Computed values

Formula	System	Functional	Remark	Transition level above valence band of bixbyite In2O3 (+1/0) [eV]
an O vacancy with added N near the interface of amorphous Al2O3 on bixbyite In2O3(001)	1.9 Å into the amorphous Al2O3 from interface 1	HISS	one site in one model; the glass itself may hold the carrier; the same calculation in HSE06 missed its lab check	2.70